DFT results

We ran r2SCAN+U+rVV10 on Br8 Mn2 Tl3 (C2/m) and found that its magnetic moment per atom is 0.69 μB per atom.
We ran DFT-r2SCAN on K2 O6 Rh2 Sn1 (C2/m) and found that its E_above_hull is 0.0 meV/atom, its cohesive energy is 4.47 eV atom⁻¹, its ρ is 5.35 g cm⁻³ and its formation energy with SOC is -1.478 eV atom⁻¹.